HSE06 gives the (10-10) MgHfAs2 surface in R-3m, no. 166 (4.4 Å thick film) a work function Φ of 4.62 eV.
r²SCAN predicts that the (10-11) La4Ga2Al surface in R-3m, no. 166 (4.4 Å thick film) has a work function Φ of 2.35 eV.
r²SCAN predicts that Ta3WMo4 in P4/mmm has a near-Fermi-level density of states (DOS, window half-width ≈ 0.4 eV) of 0.554 states/eV per atom.
HSEsol predicts that a (100) film of YPd2Si2 (about 8 Å thick, with Pt for the outermost Pd) has a calculated VBM–CBM gap of 0.00 eV.